Computed values

We ran r2SCAN+U on NiTaO₃ [No. 2] and found that its volume per atom is 10.9 Å^3/atom. We ran r²SCAN on YGa₃ [No. 194] and found that its highest zone-centre vibrational wavenumber excluding the longitudinal-optical (LO) shift is 216 cm⁻¹, its lowest optical phonon frequency is 94 cm⁻¹ and its frequency of Y vibrating in phase with its periodic images is 142.2 cm⁻¹. We ran r2SCAN+rVV10 on a (1 1 0)-oriented surface of RbSF₅ [No. 62] and found that its surface formation energy is 0.21 J/m^2. When HoPtAl [Pnma] is calculated with r²SCAN, the charge-current spin polarization Pj (majority spin positive) is 0.00 %, the lowest plasma frequency ωp along any direction is 2.88 eV, the largest plasma energy ħω_p along any direction is 3.97 eV, the ρλ is 19.8 10⁻¹⁶ Ω m², the ρ0λ along the optimal transport axis is 16.8 10⁻¹⁶ Ω m² and the product of bulk resistivity and mean free path along the least favourable axis is 26.4 10⁻¹⁶ Ω m². When Fe4Al3 [I4/mmm] is calculated with r2SCAN, for the best-conducting or the mean polarisation (remark: above a zero of ε1 at 1.43 eV that is too damped to count), the ħω_p of the lowest plasmon (most conductive polarisation or polarisation average) is 18.50 eV. We ran Boltzmann equation in the hybrid HSE06 on HfNbO4 [I41md] (remark: without scattering by spins) and found that its lattice thermal conductivity anisotropy ratio κ_max/κ_min at room temperature (BTE, HSE06) is 1.15, its lattice thermal conductivity along the least conductive direction at room temperature (BTE, HSE06) is 10.40 W/m·K and its average lattice thermal conductivity at room temperature (HSE06) is 10.9 W/m·K. When ilmenite-type MgMnO₃ is calculated with Boltzmann equation in r2SCAN (remark: without scattering by spins), the κL,max/κL,min (r2SCAN, 300 K) is 1.26, the smallest principal value of the lattice thermal conductivity tensor at room temperature calculated with the r²SCAN functional is 17.63 W/m·K and the directionally averaged lattice thermal conductivity κL at room temperature from the r2SCAN phonon BTE is 20.72 W/m·K. We ran r2SCAN with spin-orbit coupling on LiGe₃SbTe₅ [No. 160] (temperature: 600, doping: 19) and found that its m*_cond (10¹⁹ electrons/cm³, 600 K) is 0.40 m₀, its power factor S²σ at optimal electron doping at 600 K for a relaxation time of 10 fs is 25.3 μW/(cm K²), its (S²σ)_max for electron doping along the highest-PF axis (CRTA, τ = 10 fs, T = 600 K) is 32.5 μW/(cm K²), its conductivity mass of holes (p = 10¹⁹ cm⁻³, T = 600 K) is 0.39 m₀, its (S²σ)_max for hole doping (CRTA, τ = 10 fs, T = 600 K) is 22.9 μW/(cm K²) and its (S²σ)_max for hole doping along the highest-PF axis (CRTA, τ = 10 fs, T = 600 K) is 26.5 μW/(cm K²). When Cu₃ZnV₄O₁₄ [No. 1] is calculated with r2SCANh, the volume per atom is 13.2 Å^3/atom. We ran r2SCAN+rVV10 on C₂H₅N₃S₂ [No. 4] and found that its ρ is 1.73 g/cm^3, its E_hull (compound itself excluded from the hull) is 71 meV/atom and its atomisation energy per atom is 4.14 eV/atom. We ran AMSET without the carriers' screening of phonons (r2SCAN's bands fitted to HSE06's, with spin-orbit coupling) on Cu₂InGaS₄ [No. 82] and found that its fraction of hole scattering due to polar phonons in the pure crystal at 600 K is 94 %, its AMSET peak σS² along the most favorable axis divided by σS² along the least favorable axis at equal p-type doping and 600 K is 1.1, its peak thermoelectric power factor (PF) for holes along the most favorable axis calculated with AMSET at 600 K is 29.6 μW/(cm K²), its AMSET electrical conductivity at 600 K for a hole concentration of 10¹⁹ cm⁻³ is 19 S/cm and its AMSET carrier mobility at a p-type doping level of 10¹⁹ cm⁻³ and T = 600 K is 12 cm² V⁻¹ s⁻¹. We ran r²SCAN on a (2 0 1)-oriented surface of Ti₂Mo₂C₃ [No. 12] and found that its work function is 3.89 eV. We ran r²SCAN on a (1 0 0)-oriented surface of Y₂SiSe [No. 141] and found that its work function is 3.76 eV. When orthorhombic MnFeP [Pnma] is calculated with r2SCAN+DMFT at 600 K with no U on the anions and a fixed double counting, the T_vis of a 10 nm metal film from DMFT is 26 %, the calculated paramagnetic-state gap in the dynamical mean-field theory calculation of optical properties is 0.0 eV, the DMFT optical conductivity integrated up to 0.5 eV, normalized to the band-structure value is 119 %, the DMFT-calculated linear absorption coefficient for 5000 nm light is 20.7 per μm, the DMFT reflectance at 5000 nm is 78 % and the solar absorptance αs of a planar surface (DMFT) is 45.4 %. We ran r²SCAN on a (1 1 0)-oriented surface of Li₆ZnGe₂ [No. 12] and found that its surface formation energy is 0.53 J/m^2. When chalcopyrite CdSiAs₂ [No. 122] (temperature: 300, mass of: Cd, mass: 65.4) is calculated with Boltzmann equation in r2SCAN, with Cd's mass set to 65.4, the κl,avg (300 K, BTE, r2SCAN, mass of one element modified) is 10.30 W/m·K, the phonon thermal conductivity κph in the highest-κ direction at room temperature, from the Boltzmann equation with r2SCAN and a modified mass for one element is 10.83 W/m·K, the lattice thermal conductivity along the least conductive direction at room temperature (BTE, r2SCAN, one element's atomic mass modified) is 9.25 W/m·K, the κ_lat anisotropy ratio (max/min) at room temperature from the r2SCAN phonon BTE with mass substitution on a single element is 1.17, the r2SCAN BTE isotope-pure κph at room temperature, averaged over directions, with one element assigned a different mass is 10.43 W/m·K and the average frequency-normalised phonon broadening at room temperature from Boltzmann transport in r2SCAN with a modified mass for one element is 0.77 %. When LaRuSi₃ [No. 107] is calculated with phonons alone in r2SCAN, at 300 K, the electron MFP at room temperature from r²SCAN is 6.9 nm. We ran r2SCAN+rVV10 on AgZnInSe₃ [No. 8] and found that its calculated Eg is 0.37 eV. We ran r²SCAN on the (30-1) surface of Y5Au2 [C2/c] and found that its surface formation energy is 1.16 J/m^2. We ran Boltzmann equation in r2SCAN on Li₂Ca₂Si₅O₁₃ [No. 2] and found that its fractional contribution of intermode tunnelling to κph at room temperature from the phonon Boltzmann equation in r2SCAN is 38.00 %, its ratio of κL in the most conductive direction to that in the least conductive at room temperature (Boltzmann transport, r²SCAN) is 1.51, its 300 K lattice thermal conductivity (LTC) in the lowest-κ direction from r2SCAN Boltzmann transport calculations is 1.65 W/m·K, its r2SCAN BTE mode-averaged phonon linewidth normalized by frequency at room temperature is 3.80 % and its orientationally averaged κ_lat at room temperature from r2SCAN is 2.12 W/m·K. In the lab, ZnTe (F-43m) shows a refractive index of 3.1 (300 K, near band gap, long-wavelength side). We ran HSEsol, of the electrons alone, at long wavelengths on wurtzite ZnTe and found that its birefringence magnitude is 0.027 and its refractive index is 2.705. When a (1 1 0)-oriented surface of Gd₃GaO₆ [No. 36] is calculated with r²SCAN, the ionization potential (IP) is 5.35 eV. We ran HSE on BaTa₂O₆ [No. 55] and found that its high-frequency relative permittivity is 4.23, its minimum optical phonon frequency at q = 0 is 48 cm⁻¹ and its highest Γ-point phonon frequency including LO–TO splitting is 864 cm⁻¹. When RuSn₂ [No. 140] is calculated with r²SCAN, the imaginary part of the interband dielectric function averaged over 800–2500 nm is 27.8, the volume-normalized absorption cross-section of a small spherical particle in water, averaged over λ = 700–1350 nm is 6.0 μm² per μm³ and the volume-normalized absorption cross-section of a small spherical particle in water, averaged over λ = 400–700 nm is 14.4 μm² per μm³.